r²SCAN+rVV10 gives a free-standing (111) film of 4 cation layers cut from polar orthorhombic (Pca21) HfO2 (polar axis c, with 1 × (OH⁻ added on the positive face and H⁺ added on the negative face) per 45 Å² cell) (remark: not checked against measurements) an average bond length of 2-fold coordinated O at the positive polar surface of 2.02 Å, an average net atomic charge (Bader) of oxygen with 2 cation neighbors at the polarization's positive face of -1.28 e, an average bond length of 3-fold coordinated O at the positive polar surface of 2.16 Å, an average net atomic charge (Bader) of oxygen with 3 cation neighbors at the polarization's positive face of -1.33 e, an average bond length of 4-fold coordinated O at the positive polar surface of 2.18 Å and an average net atomic charge (Bader) of oxygen with 4 cation neighbors at the polarization's positive face of -1.34 e. r²SCAN+rVV10 predicts that a freestanding ZrO<sub>2</sub> membrane with (110) faces and 8 cation layers, derived from the polar oIII polymorph (Pca2_1) (bare 1×2 slab, polar axis along c) (remark: not checked against measurements) has an average metal–oxygen bond distance for surface O bonded to 2 cations of 2.01 Å, a Bader partial charge averaged over surface oxygen atoms bridging 2 cations of -1.26 e, an average metal–oxygen bond distance for surface O bonded to 3 cations of 2.12 Å and a Bader partial charge averaged over surface oxygen atoms bridging 3 cations of -1.32 e.